Task: estimate the DFT (r2SCAN) result for intermetallic Na5Pd2Tl5 (No. 166).
Answer: G-modulus 14 GPa and E-modulus 36 GPa

Task: estimate the r²SCAN+rVV10 result for H2LiO4P (No. 33).
Answer: G-modulus 21 GPa and E-modulus 52 GPa

Q: What does DFT (r2SCAN) give for Mg2PdAg (P4/mmm)?
A: The V/N is 16.9 A^3/atom.

Task: estimate the r²SCAN+U result for BaMnO6Te (No. 149).
Answer: maximum on-site magnetic moment 2.63 Bohr magnetons, magnetization 0.00 T and E(lowest non-FM order) − E(FM) -1 meV per magnetic atom